a-InGaZnO$_4$ (cooling rate 3 K/ps), In atom (with a share of the trapped electrons; neighbours O at 2.14, 2.22 and 2.39 Å; nearest metal Ga at 3.22 Å; 4.11 Å from the defect) at interstitial H (charge -1; as a hydroxyl; nearest metals Ga at 2.3 Å, Ga at 2.5 Å, In at 2.7 Å, In at 2.9 Å and Ga at 2.9 Å) by r2SCAN meta-GGA (remark: such values missed their lab check, which had only other elements; a learned potential made the glass; it may ionize in a larger cell; metals trap two of the electrons, and in HSE06 such forms are almost never as stable as charge +1; includes a lasting rearrangement of the glass; the sign means little, as η is near 1) → ¹¹⁵In NMR quadrupolar coupling parameter C_Q 253 MHz, EFG asymmetry parameter η 0.90